Computed values

Q: What does HSE06-D3(BJ)//r2SCAN+rVV10 give for the etch step (*Si)SiCl3 + HCl(g) → *SiH + SiCl4(g) (HCl breaking the last Si-Si back bond; once the site has reacted with 2 HCl) on chlorine-passivated Si0.5Ge0.5(100)-2×1 surface with a single Cl bonded to every dimer atom (at the Si that starts bonded to Cl at 2.04, Cl at 2.04, Cl at 2.04 and Si at 2.38 Å, whose 2.38 Å bond breaks, 1.22 nm² cell) (remark: includes the strain of a crowded layer; its k-points omit Γ, so the gap may be too wide; one random arrangement of the alloy)?
A: The computed gap of the thin slab with its surface states (before the step) is 2.07 eV, the highest occupied level of the slab (before the step, relative to vacuum) is -6.56 eV, the lowest unoccupied level of the slab (before the step, relative to vacuum) is -4.49 eV and the computed gap of the thin slab with its surface states (at the transition state) is 1.56 eV.

Q: What does HSE06 on r2SCAN geometries give for an O atom (bonded to 4 In at 2.11 to 2.19 Å) in a-InGaO (In:Ga = 3:1) (defect-free, quenched sample 6) (remark: such values missed their lab check; a learned potential made the glass)?
A: The quadrupole coupling C_Q of ¹⁷O is -1.92 MHz.